First-principles data

Within PBEsol+DMFT, Rh3NiAl4 in P4/mmm, no. 123 is found to have a largest long-lived d-shell local moment in the paramagnetic state of 0.081 Bohr magnetons, a maximum short-time (τ = 0) d-shell moment of 1.117 Bohr magnetons and a m*/m_band of 1.140.

Within r2SCAN meta-GGA, MgZnPb2As4 in I-4 (+1.2% uniaxial strain along [100]) is found to have a strain energy of 0.483 meV atom⁻¹ and a uniaxial stress (+ tensile, − compressive) of 0.480 GPa.

MoZr2N in C2/m, no. 12 was studied in HSE06 hybrid DFT, where its computed energy band gap equals 0.00 eV.

Within DFT-LDA, strontium yttrate in Cmcm, no. 63 is found to have an electron band mass of 0.71 m_e.